Computed values

Calculations on rhombohedral ordered Mg0.25Zn0.75Se0.75Te0.25 (R3m, #160) with r2SCANh yield a computed Eg^dir of 1.786 eV.